{"formula": "zinc blende cadmium sulfide", "sg": "F-43m, cubic", "case": "biaxial ε∥ = -2.25%, (111) plane", "xc": "GLLB-SC", "calculated Eg^dir [eV]": 2.307, "experiment": "unstrained CdS (zincblende, F-43m): band gap 2.53 eV"}
{"formula": "MoRu5", "sg": "P-6m2, hexagonal", "xc": "DFT-PBEsol", "lattice constant a [Å]": 2.708, "c-axis length [Å]": 12.90, "mass per unit volume [g/cm^3]": 12.19, "mean distance to the closest neighbouring atom [Å]": 2.644}
{"formula": "ScAlN2", "sg": "P4/mmm", "xc": "DFT (LDA)", "calculated electronic band gap [eV]": 0.56}
{"formula": "C2NbTa", "sg": "P4/nmm, tetragonal", "case": "m/n superlattice, m = 2, n = 2", "xc": "DFT-PBEsol", "mean atomic volume [A^3/atom]": 11.0}